formula & space group & system & functional & remark & result \\
\hline
(1 0 0)-oriented CuNa$_2$CsS$_2$ surface & I4/mmm, no. 139 & 4.9 Å thick film & HSE12 & - & calculated bandgap 2.8 eV \\
Sn$_2$W$_2$Te$_3$S$_5$ & P1, no. 1 & - & rVV10 & doubtful: the cells may differ in a second way, such as a distortion that only some of them made, so their differences needn't come from the stated change & ρ$_{calc}$ 6.142 g/cm3 \\
MgCd3O4 & Cmmm & neutral Mg vacancy, 32-atom cell & GGA-PBEsol & doubtful & calculated maximum bandgap in the neighbourhood of the Fermi energy 0.243 eV \\
Ni4AgAl5 & P4/mmm & - & MACE-MPA-0 (machine-learned potential) & without LO-TO splitting & highest phonon wavenumber at q = 0 (without LO–TO splitting) 332 cm^-1 \\